Calculated properties

| compound | symmetry | system | theory | remark | result | measured |
|---|---|---|---|---|---|---|
| Mg₄ZnCdO₆ | Pm | - | SevenNet-l3i5+D3(BJ) (machine-learned potential) | - | polycrystalline transverse sound velocity 4.011 km s⁻¹; Debye temperature from elastic constants 614.9 K | - |
| Bi₂Te₂S | R3̄m | ultrathin sheet, 1L | PET-OMAD-S+D3(BJ) (machine-learned potential) | without LO-TO splitting | highest Γ-point phonon frequency 261 cm⁻¹ | - |
| TiTaRu₂ (110) | P4/mmm | 4.3 Å slab | AM05 | - | vacuum work function 3.96 eV | - |
| ordered Sb₂Se₁.₅Te₁.₅ | P1̄ | bismuth replacing selenium (Bi_Se) (3-fold site), 1 in every 9 substituted | MACE-MPA-0 (machine-learned potential) | - | substitution energy E_sub 0.45 eV | - |
| Mo₄S₆TeSe | Cm | neutral vacant molybdenum site (Vac_Mo) (site 4 of 4), 24-atom host supercell, chemical potentials taken from the elemental phases | PET-OMat-S+D3(BJ) (machine-learned potential) | - | E_f 4.95 eV | - |
| SnGeSi (112̄0) | P3m1 | slab thickness 6.2 Å, H-passivated | vdW-DF-cx | - | E_vac − E_VBM 4.63 eV | - |
| Hf₂TiS₆ | C2/m | neutral vacant sulfur site (Vac_S) (next to 1 Hf and 2 Ti), 27-atom supercell | DFT-HSE06 | doubtful | theoretical largest spacing between adjacent energy levels near the Fermi level 0.782 eV | - |
| ordered AlP₀.₄As₀.₆ | I4̄m2 | - | DFT-PBEsol | - | static dielectric constant ε0 11.1 | - |
| Li4CaB2O6 | Pnnm | - | revPBE+D3(BJ) | doubtful: it includes the strain energy of another functional's geometry | E_form -2.50 eV per atom | - |
| In₂Ga₂P₃As | Pmm2 | - | DFT-PBEsol | - | lattice parameter a 4.022 Å; b 8.074 Å; unit cell dimension c 5.734 Å | - |
| SrCu₂O₃ (100) | Pmmn | 4.0 Å slab | DFT-PBE | - | E_vac − E_VBM 4.49 eV | - |
| PbSn₄Te₅ (110) | I4/mmm | 6.4 Å slab | DFT-HSE06 | - | theoretical smallest direct gap 1.102 eV | - |
| Ga₂AlPAs₂ (010) | Cm | 5.9 Å slab | DFT-r2SCAN | - | ⟨dNN⟩ 2.378 Å; film thickness measured between the outermost atomic centers 4.463 Å; shortest interatomic contact 2.319 Å | - |
| bcc iron (110) | - | 11.9 Å slab | EAM (force field) | - | surface energy γ 1.65 J m⁻² | Fe (Im-3m): mean surface energy 1.95 J/m² |
| Ga₆Te₃SeS₂ | - | ultrathin sheet | DFT-PBEsol | - | highest Γ-point phonon frequency of the simulation cell 311.8 cm⁻¹ | - |
| In₆TeS₅ | - | ultrathin sheet | RPBE | - | theoretical band gap Eg 2.14 eV | - |